| Formula | System | Theory | Remark | Result |
|---|---|---|---|---|
| amorphous SiO2 with 4.1 OH/nm² | H2 adsorbed on a full inhibitor layer of pivalic acid (bound by tBuCOOH + OH* → C5H9O2* + H2O; 2.8 per nm²), 1.45 nm² supercell | transition-state theory on rev-vdW-DF2//r²SCAN+rVV10 | r2SCAN+rVV10 missed its lab check on layers' densities and losses; one patch of a glass that a learned potential made; the slab has a lower form | Arrhenius activation energy of molecular desorption (250 °C) 0.04 eV; log10 of the rate constant of molecular desorption in s⁻¹ (150 °C) 12.2; log10 of the rate constant of molecular desorption in s⁻¹ (250 °C) 12.3; log10 of the rate constant of molecular desorption in s⁻¹ (350 °C) 12.3; log10 of the rate constant of molecular desorption in s⁻¹ (450 °C) 12.4 |
| c-In2O3 | interstitial F atom, charge 0, spin 1/2, about C1 symmetry, nucleus: F with 2 In at 2.12 to 2.17 Å and 1 O at 2.26 Å, part of the defect, 2.26 Å from the atom with the most spin | PBEsol on HSE06 geometries | - | net spin on the atom (in its Voronoi cell) 0.103 electrons |